- MnK2Br4 (I4/mmm), at the lattice parameters of Rb2MnBr4: DFT-PBEsol arithmetic mean of the Voigt and Reuss shear moduli 7.57 GPa, polycrystalline Young's modulus (Hill) 19.26 GPa, C11 31.58 GPa, C12 6.34 GPa, C13 7.65 GPa, C33 21.82 GPa